Simulation summary

the protolytic cleavage of a ligand from TiF4 by CH3CH(CH3)OH yielding Ti(CH3CH(CH3)O)F3 and HF in the gas phase was studied in PW6B95-D3(BJ)//ωB97X-D3(BJ) (remark: the same calculation in ωB97M-V missed its lab check on transition metals' reaction enthalpies), where its molar reaction enthalpy Δ_rH at T = 298 K equals 12.3 kJ mol⁻¹.
Within CCSD(T)//PBE0-D3(BJ), the gas-phase reaction SeH(NHtBu) → Se + tBuNH2 (remark: not checked against measurements) is found to have a ΔH(298 K) of reaction of 113.4 kJ mol⁻¹.
the gas-phase abstraction TaCl5 + SiH3 → TaCl4 + SiH3Cl was studied in CCSD(T)//ωB97X-D3(BJ) (remark: the same calculation in ωB97M-V missed its lab check on transition metals' reaction enthalpies; strong spin-orbit coupling is left out), where its molar reaction enthalpy Δ_rH at T = 298 K equals -100.1 kJ mol⁻¹.
the bimolecular gas-phase abstraction step OH + SiH(CH3)3 → H2O + Si(CH3)3 was studied in r2SCAN-D4//ωB97X-D3(BJ), where its molar reaction enthalpy Δ_rH at T = 298 K equals -101.3 kJ mol⁻¹.
Within CCSD(T)//PBE0-D3(BJ), the gas-phase reaction Al(N(CH3)2)2(hfac) → AlH(N(CH3)2)(hfac) + CH3NCH2 (hfac: hexafluoroacetylacetonate) (remark: not checked against measurements) is found to have an enthalpy change for the reaction at 298 K of 164.4 kJ mol⁻¹.
Within PW6B95-D3(BJ)//ωB97X-D3(BJ), the gas-phase oxidative addition WCp2 + NH3 → WH(NH2)Cp2 (remark: the same calculation in ωB97M-V missed its lab check on transition metals' reaction enthalpies; strong spin-orbit coupling is left out) is found to have a molar reaction enthalpy Δ_rH at T = 298 K of -112.0 kJ mol⁻¹.
the gas-phase reaction MoI3 + NH3 → MoI2(NH2) + HI was studied in PBE0-D3(BJ) (remark: not checked against measurements), where its ΔH(298 K) of reaction equals 53.3 kJ mol⁻¹ and its ΔrS(298 K, 1 bar) equals 9 J/(mol K).
Within PBE0-D3(BJ)//ωB97X-D3(BJ), the gas-phase reaction SiCl3(CH2CH2CH3) + cyclo[NHSiH2NHSiH2] → SiCl2(CH2CH2CH3)(NHSiH2NHSiH2Cl) (second reactant: a molecular model of a silazane ring of two Si; surface modeled: silicon nitride) (remark: not checked against measurements; a structure keeps a stray imaginary mode) is found to have a molar reaction enthalpy Δ_rH at T = 298 K of -124.5 kJ mol⁻¹.
Within PW6B95-D3(BJ)//ωB97X-D3(BJ), the gas-phase protolysis Pt(CH3)3Cp + HCOOH → Pt(HCOO)(CH3)2Cp + CH4 (remark: the same calculation in ωB97M-V missed its lab check on transition metals' reaction enthalpies) is found to have a molar reaction enthalpy Δ_rH at T = 298 K of -33.1 kJ mol⁻¹.
the gas-phase reaction Ca(OiPr)2 → Ca(OH)(OiPr) + propene was studied in PBE0-D3(BJ) (remark: not checked against measurements), where its ΔH(298 K) of reaction equals 71.0 kJ mol⁻¹ and its ΔrS(298 K, 1 bar) equals 169 J/(mol K).
the gas-phase reaction LaEt3 + H2O → LaEt2(OH) + C2H6 was studied in ωB97M(2)//PBE0-D3(BJ) (remark: not checked against measurements), where its ΔH(298 K) of reaction equals -194.0 kJ mol⁻¹.
Within CCSD(T)//PBE0-D3(BJ), the gas-phase reaction cyclo[C(CH(CH3)2)CH2CH2C(CH3)CHCH] → cyclo[C(C(CH3)2)CH2CHC(CH3)CHCH] + H2 (remark: not checked against measurements) is found to have an enthalpy change for the reaction at 298 K of 107.5 kJ mol⁻¹.
Within CCSD(T)//PBE0-D3(BJ), the gas-phase reaction Al(acac)(CH3)2 → Al(CH3)2 + acac (acac: acetylacetonate) (remark: not checked against measurements) is found to have an enthalpy change for the reaction at 298 K of 575.3 kJ mol⁻¹.
Within ωB97M-V//PBE0-D3(BJ), the gas-phase reaction Si(OMe)3(OiPr) → SiH(OMe)3 + Me2CO (remark: not checked against measurements) is found to have a ΔH(298 K) of reaction of 172.7 kJ mol⁻¹, a free energy change ΔG for the reaction at 298 K, 1 bar of 115 kJ mol⁻¹, a free energy change ΔG for the reaction at 500 K, 1 bar of 75 kJ mol⁻¹ and a free energy change ΔG for the reaction at 700 K, 1 bar of 35 kJ mol⁻¹.
the gas-phase reaction CHCCHCHCHO → CHCCHCHCO + H was studied in optB88-vdW//PBE0-D3(BJ), where its enthalpy change for the reaction at 298 K equals 331.3 kJ mol⁻¹.
the gas-phase reaction Al(CH3CH(CH3)O)(CH3)2 + Si(O)(OSiH3)3 → Al(CH3C(CH3)O)(CH3)2 + Si(OH)(OSiH3)3 (second reactant: a molecular model of a non-bridging oxygen, which is an Si-O radical; surface modeled: silica) was studied in CCSD(T)//ωB97X-D3(BJ) (remark: not checked against measurements; the pair has a much lower bound form, so the molecule may stay on the site instead), where its molar reaction enthalpy Δ_rH at T = 298 K equals -124.9 kJ mol⁻¹.